Compound	Space group	Case	Method	Remark	Result
the gas-phase reaction (CH3)2NNH2 → CH3NCH2 + NH3	-	-	ωB97M-V//PBE0-D3(BJ)	this method missed its lab check on main-group barriers	enthalpy of activation at 298 K for a single step 291.8 kJ/mol
4H-SiC(000-1) with bilayer steps and hydrogen termination	-	band of the Si-H stretch of SiH bonded to three C (one mode per cell) at the reacting site before the step SiH2(g) + H* → SiH3* (at a surface Si atom at a step's edge; with very narrow terraces), 2.6 nm² cell	r2SCAN+rVV10	-	wave number (harmonic) 2132 1/cm; Morse-estimated fundamental ν01 2052 1/cm; harmonic freq. (deuterated, H → D) 1533 1/cm
molybdenum disilicide	#139	Ir dopant on a Si site	PBEsol + defect scattering theory	not checked against measurements; only the initial slope, as a whole at.% may add far less	isotropic average of the dilute-limit defect resistivity per at.% 346 μΩ cm per at.%
single Nb adatom on a (1×1) Nb monolayer on Ta(110)	-	-	r2SCAN+rVV10	functionals disagree on its spin; the added element's arrangement is assumed	nearest-neighbour distance to Nb at the preferred adsorption site 2.52 angstrom; Δz from the clean surface's topmost atom, at the most stable binding site 1.80 angstrom; Bader charge at the most stable site -0.11 e; magnitude of the Hirshfeld atomic spin population N↑ − N↓ of the adatom at the minimum-energy site 1.07 μ_B